DFT results

Compound & System & Method & Remark & Lower bound on log10 of the ratio of uptake rates, Ru(0001) to AlN, at 150 °C & Lower bound on log10 of the ratio of uptake rates, Ru(0001) to AlN, at 250 °C & Lower bound on log10 of the ratio of uptake rates, Ru(0001) to AlN, at 350 °C & Upper limit of log10(R_Ru(0001)/R_AlN) for uptake at 150 °C & Upper limit of log10(R_Ru(0001)/R_AlN) for uptake at 250 °C & Upper limit of log10(R_Ru(0001)/R_AlN) for uptake at 350 °C \\
\hline
pristine Ru(0001) vs. AlN(0001) (top Al layer capped with 75% NH2 and 25% NH3) & initial uptake of (benzene)(1,3-cyclohexadiene)ruthenium with no inhibitor, precursor at 10 Pa & transition-state theory on rev-vdW-DF2//r2SCAN+rVV10 (no better than guessing on published processes) & this method missed its lab check on sticking probabilities; first steps on ideal surfaces, not a film's selectivity; the limits are for a further step that takes 1 s or no time; this approach missed its lab check on selectivity; uptake on AlN may be too low; uptake on Ru(0001) may be too high & 28.0 & 23.7 & 20.8 & 30.9 & 25.5 & 21.9 \\